Simulation summary

Crystal & Space group & System & Theory & Remark & Result \\
\hline
Zn$_{2}$BeMgS$_{4}$ & R3m & neutral Mg vacancy, relative to the pure elements, supercell of 32 atoms & SevenNet-0 (machine-learned potential) & - & formation energy 4.84 eV \\
MgCdSe2 & R3m & neutral Cd-on-Mg antisite, 28-atom cell, from the pure elements & LDA & doubtful: it includes the strain energy of another functional's geometry & formation energy 1.27 eV \\
AlGaSc$_{2}$O$_{6}$ & R3 & - & r2SCAN & - & lattice constant a 5.116 Å; lattice constant c 13.48 Å \\
AlNbTiC & P-3m1 & neutral C self-interstitial, simulation box of 32 atoms & PBE & - & density of states within about 0.4 eV of the Fermi level 0.388 states/eV per atom \\